Simulation summary

According to DFT (PBEsol), Sc3GaN4 (Cmmm) has a VRH shear modulus G of 136.0 GPa, a VRH Young's modulus of 335.8 GPa, an isotropic Poisson ratio (VRH) of 0.235, a longitudinal wave speed c_L in a polycrystal of 8.855 km/s and a transverse sound velocity v_t of the polycrystalline aggregate of 5.213 km/s.
According to MACE-MPA-0 (machine-learned potential), Fe3Co2Pt7 (P-4m2) has a VRH shear modulus G of 103.2 GPa, a VRH Young's modulus of 270.5 GPa, an elastic stiffness constant C11 of 334.9 GPa, an elastic stiffness constant C12 of 190.8 GPa, an elastic stiffness constant C13 of 187.8 GPa and an elastic stiffness constant C33 of 344.1 GPa.
According to PET-MAD-S 1.6 (machine-learned potential), intermetallic Ti6IrAu (Pm-3) has a VRH shear modulus G of 49.77 GPa, a VRH Young's modulus of 133.0 GPa, an elastic stiffness constant C11 of 219.9 GPa, an elastic stiffness constant C12 of 93.57 GPa and an elastic stiffness constant C44 of 42.41 GPa.
According to PET-MAD-S 1.6+D3(BJ) (machine-learned potential), tantalum phosphide (TaP) (I4_1md) has a VRH shear modulus G of 104.0 GPa, a VRH Young's modulus of 261.7 GPa, an elastic stiffness constant C11 of 315.0 GPa, an elastic stiffness constant C12 of 134.6 GPa, an elastic stiffness constant C13 of 120.0 GPa and an elastic stiffness constant C33 of 257.9 GPa.
According to PET-MAD-S 1.6+D3(BJ) (machine-learned potential), Al5Sb4As (I-4) has a VRH shear modulus G of 30.17 GPa, a VRH Young's modulus of 76.56 GPa, an elastic stiffness constant C11 of 88.87 GPa, an elastic stiffness constant C12 of 34.82 GPa, an elastic stiffness constant C13 of 41.96 GPa and an elastic stiffness constant C33 of 81.76 GPa.
At the GFN1-xTB (tight binding) level, titanium indium nitride (TiIn3N4) (Pm-3m) shows a VRH shear modulus G of 103.0 GPa, a VRH Young's modulus of 238.8 GPa, an elastic stiffness constant C11 of 295.2 GPa, an elastic stiffness constant C12 of 27.32 GPa and an elastic stiffness constant C44 of 86.37 GPa.
At the DFT (LDA) level, SiGe (P3m1) shows a VRH shear modulus G of 56.86 GPa, a VRH Young's modulus of 139.4 GPa, an elastic stiffness constant C11 of 168.2 GPa, an elastic stiffness constant C12 of 50.05 GPa and an elastic stiffness constant C13 of 34.34 GPa.
According to PET-OMat-S (machine-learned potential), Zr2NbCN2 (P-3m1) has a VRH shear modulus G of 149.2 GPa, a VRH Young's modulus of 372.6 GPa, an elastic stiffness constant C11 of 438.9 GPa, an elastic stiffness constant C12 of 143.4 GPa, an elastic stiffness constant C13 of 165.1 GPa and an elastic stiffness constant C33 of 400.7 GPa.
At the DFT (LDA) level, magnesium beryllium oxide (MgBeO2) (P3m1) shows a VRH shear modulus G of 54.72 GPa, a VRH Young's modulus of 146.9 GPa, an elastic stiffness constant C11 of 220.2 GPa, an elastic stiffness constant C12 of 112.8 GPa and an elastic stiffness constant C13 of 110.6 GPa.
According to MACE-MPA-0 (machine-learned potential), intermetallic AgCo (P-6m2) has a VRH shear modulus G of 47.20 GPa, a VRH Young's modulus of 126.8 GPa, an elastic stiffness constant C11 of 240.3 GPa, an elastic stiffness constant C12 of 145.4 GPa, an elastic stiffness constant C13 of 67.62 GPa and an elastic stiffness constant C33 of 197.4 GPa.
At the SevenNet-0 (machine-learned potential) level, gallium aluminum oxide (GaAlO3) (R3m) shows a VRH shear modulus G of 83.24 GPa, a VRH Young's modulus of 217.5 GPa, an elastic stiffness constant C11 of 298.4 GPa, an elastic stiffness constant C12 of 177.6 GPa, an elastic stiffness constant C13 of 101.6 GPa and an elastic stiffness constant C33 of 331.0 GPa.
At the MACE-MPA-0 (machine-learned potential) level, B3Al3As3Bi2Sb (Cm) shows a VRH shear modulus G of 29.90 GPa, a VRH Young's modulus of 78.31 GPa, an isotropic Poisson ratio (VRH) of 0.309, a longitudinal wave speed c_L in a polycrystal of 4.413 km/s, a transverse sound velocity v_t of the polycrystalline aggregate of 2.319 km/s and a Debye temperature Θ_D from the average sound velocity of 276.2 K.